Calculated properties

Q: What does ωB97M-V/C-PCM//B3LYP-D4 give for Si–N bond rupture upon HF attack on the silicon nitride model compound Si(OH)₃-NHSiH₃ in aqueous media (3 additional explicit water molecules, 1 M etchant, associative mechanism) (remark: this method missed its lab check; the change with temperature is unreliable; ωB97M-V's Si-N barriers are far below those from measured etch rates)?
A: The base-10 logarithm of the per-bond Eyring rate in s⁻¹ at 80 °C and an etchant concentration of 1 mol L⁻¹ is 4.1.

Q: What does r2SCAN+rVV10//rev-vdW-DF2 give for SiCl₃I surface species on a NiSi₂(111) slab with silicon termination (remark: the same calculation in rev-vdW-DF2 missed its lab check)?
A: The adsorption energy E_ads (negative = bound) is -0.51 eV and the formation energy (gas-phase reference states: HCl, SiH₄, HI, H₂) is -3.65 eV.

Q: What does ωB97M-V/SMD//B3LYP-D4 give for aqueous Si–O bond cleavage by H2O, assisted by H₃PO₄, in the low-k organosilicate model cluster Si(CH₃)₂(OH)-OSiH₃ (3 additional explicit water molecules, 1 M etchant, associative mechanism) (remark: this method missed its lab check)?
A: The ΔEel(separated reactants → reactant complex) is -42.9 kJ mol⁻¹, the electronic energy of TS1 (Si–O bond formation and 2 H transfers) relative to the separated reactants is 31.6 kJ mol⁻¹, the ΔEel(separated reactants → intermediate adduct) is 29.2 kJ mol⁻¹, the electronic energy of TS2 (Si-O bond cleavage and H transfer) relative to the separated reactants is 30.3 kJ mol⁻¹ and the electronic energy of the product complex relative to the isolated reactants is -29.5 kJ mol⁻¹.

Q: What does PBEsol (partly with r2SCAN force constants) + T-matrix and Boltzmann transport give for Sn-site Zr in cassiterite (tin(IV) oxide) (uncharged defects, mean over crystal directions) (remark: the same calculation in r2SCAN missed its lab check)?
A: The n_defect for a 10% reduction in κL at 300 K is 1.5e+20 cm⁻³.

Task: estimate the ωB97X-D3(BJ) result for gaseous Mg(NCO)2⁻ (doublet, anion of: bis(isocyanato)magnesium).
Answer: energy of zero-point vibrations 0.703 eV, lowest harmonic vibrational wavenumber 28 cm^-1 and highest harmonic frequency ω_max 2324 cm^-1

Task: estimate the r2SCAN + spin-orbit coupling + a Boltzmann size-effect model result for body-centered tetragonal indium metal (orientation-averaged, single crystal, diffuse surface scattering (p = 0)).
Answer: resistivity at 295 K for a film thickness of 5 nm 17.8 uOhm cm, resistivity at 295 K for a film thickness of 10 nm 14.1 uOhm cm, resistivity at 295 K for a film thickness of 20 nm 12.2 uOhm cm and resistivity at 295 K for a film thickness of 50 nm 11.1 uOhm cm

Task: estimate the rev-vdW-DF2 with HSE06 band edges result for Sn-site Hf in dizinc stannate in #91 (atoms exchanged with reservoirs of the pure elements) (remark: not checked against measurements).
Answer: defect formation energy E^f for a mid-gap Fermi level -4.92 eV and most stable charge state with the Fermi level at midgap 0.00 e

Task: estimate the rev-vdW-DF2 result for the band of the rock of CH3 bonded to C (mixed with the C-C stretch of CH3 bonded to C; the higher in wavenumber of 2 such; one mode per cell) at the reacting site after the step Si-H* + Hf(NEtMe)4 → Si-NEtMe* + HfH(NEtMe)3 on Si(100)-(2×1), with one H on each dimer atom (1.2 nm² cell) (remark: the product may have lower forms).
Answer: harmonic frequency ω 1050 cm^-1

Task: estimate the r2SCAN+rVV10 result for antipolar orthorhombic (Pbca) Hf0.5Zr0.5O2 with Mn on 3.12% of the cation sites and compensating vacancies on 1.56% of the O sites (stress-free, one quasi-random Zr16Hf15MnO63 cell) (remark: not checked against measurements).
Answer: shortest cell edge in the pseudocubic setting 5.010 Å, pseudocubic lattice parameter bpc, with apc ≤ bpc ≤ cpc 5.079 Å and longest edge of the pseudocubic cell 5.238 Å

Task: estimate the LAK on r2SCAN geometries result for an In atom (bonded to 5 O and 1 H; to 6 O without the defect; 1.99 Å from the defect) at an O vacancy holding one H (charge +1; as H on metal; the missing O was bonded to 2 In and 2 Zn; nearest metals Zn at 1.8 Å, In at 2.1 Å, In at 2.3 Å, Zn at 2.5 Å and In at 3.1 Å) in a-InGaZnO (In:Ga:Zn = 1:1:2) (remark: such values missed their lab check, which had only other elements; a learned potential made the glass; the sign means little, as η is near 1).
Answer: ¹¹⁵In nuclear quadrupole coupling constant (C_Q) -136 MHz

Task: estimate the ωB97M-V//ωB97X-D3(BJ) result for the gas-phase dissociation AsH(CF3)⁺ (rearranged) → AsH⁺ + CF3 (remark: not checked against measurements).
Answer: dissociation energy at 0 K 3.24 eV

Q: What does PBEsol + Kubo-Greenwood give for random substitution of silicon by tantalum in ditantalum silicide in #140 (6.2 defects per 100 lattice sites, i.e. 19% of the Si sublattice, static lattice, directionally averaged) (remark: not checked against measurements; spin-orbit coupling, which is left out, would probably raise it; many defects may have changed form on relaxing)?
A: The residual resistivity ρ0 is 129 uOhm cm and the residual resistivity per unit defect concentration is 21 μΩ cm per % of sites.